Within PBEsol, a Sb-for-Zr substitution (Sb(Zr)) in BaSrHfZrO6 (#82) (1 of 4 replaced) (remark: doubtful: the moment doesn't fit the electron count, so bands are partly filled on this k-mesh) is found to have a total spin magnetic moment of the cell of 0.778 Bohr magnetons and a max. atomic spin moment ms of 0.402 Bohr magnetons.